Computed values

| formula | symmetry | system | theory | result |
|---|---|---|---|---|
| LuZnPO | R-3m | - | r²SCAN+D3(BJ)-ATM | minimum optical phonon frequency ω_min at the Γ point (imaginary modes negative) 81.86 1/cm; orientationally averaged electronic relative permittivity ε_r,∞ 7.783; directionally averaged long-wavelength refractive index 2.790 |
| Zn2Y2Cu2As3P | Cm | biaxial ε_∥ = -1%, (001) plane | PBEsol | minimum optical phonon frequency ω_min at the Γ point (imaginary modes negative) 66.14 1/cm |
| InAlAsP | P2221 | - | PBEsol | minimum optical phonon frequency ω_min at the Γ point (imaginary modes negative) 55.52 1/cm |
| In2GaAlSb4 | Amm2 | - | r2SCAN | minimum optical phonon frequency ω_min at the Γ point (imaginary modes negative) 35.98 1/cm; κ_l,avg (300 K) 14.81 W/mK; directionally averaged lattice thermal conductivity at 300 K without isotope scattering 14.94 W/mK |
| NbRhCu4 | F-43m | external pressure of 3 GPa | PET-MAD-S 1.6 (machine-learned potential) | minimum optical phonon frequency ω_min at the Γ point (imaginary modes negative) 113.7 1/cm |
| CdGaAsS | R3m | - | PBEsol | minimum optical phonon frequency ω_min at the Γ point (imaginary modes negative) 49.81 1/cm |
| Rb2CdI3Cl | Immm | - | r2SCAN | minimum optical phonon frequency ω_min at the Γ point (imaginary modes negative) 12.28 1/cm; orientationally averaged electronic relative permittivity ε_r,∞ 3.309; directionally averaged long-wavelength refractive index 1.819 |
| PdPt7Si4 | I-42m | - | HSE06 | minimum optical phonon frequency ω_min at the Γ point (imaginary modes negative) 79.39 1/cm |
| CsIF6 | R-3 | +2% (10-10) biaxial strain, out-of-plane dimension fixed | r2SCAN | minimum optical phonon frequency ω_min at the Γ point (imaginary modes negative) -82.01 1/cm; orientationally averaged electronic relative permittivity ε_r,∞ 2.278; directionally averaged long-wavelength refractive index 1.509 |
| PtAg8 | I4/mmm | - | r2SCAN | minimum optical phonon frequency ω_min at the Γ point (imaginary modes negative) 89.22 1/cm |
| full-Heusler HfPd2Sn | - | biaxial ε_∥ = +1.6%, (001) plane | PBEsol | minimum optical phonon frequency ω_min at the Γ point (imaginary modes negative) 91.71 1/cm |
| Mg2Zn4TeSSe4 | C2/m | - | r2SCAN | minimum optical phonon frequency ω_min at the Γ point (imaginary modes negative) -91.32 1/cm |